## TiNi2Cu [Pmmn], (100) surface, slab: large
the study of adsorption in HSE06+D4 (starting from r2SCAN's structures) results
E$_{ads}$(N) from HSE06+D4: -1.22 eV
E$_{ads}$(O) from HSE06+D4: -1.21 eV
E$_{ads}$(N) − E$_{ads}$(O) (HSE06+D4): -0.006 eV

## Nb$_{5}$W$_{3}$ [Cmmm], (001) surface plane
the study of adsorption in HSE06+D4 (starting from r2SCAN's structures) results
remark: on one of two sides that nearly tie
E$_{ads}$(N) from HSE06+D4: -2.17 eV
E$_{ads}$(O) from HSE06+D4: -2.44 eV
E$_{ads}$(N) − E$_{ads}$(O) (HSE06+D4): 0.276 eV

## Ce$_{2}$Ni$_{2}$Rh$_{4}$B [I4/mmm], (001) surface plane
the study of adsorption in HSE06+D4 (starting from r2SCAN's structures) results
E$_{ads}$(N) from HSE06+D4: -0.33 eV
E$_{ads}$(O) from HSE06+D4: -1.28 eV
E$_{ads}$(N) − E$_{ads}$(O) (HSE06+D4): 0.946 eV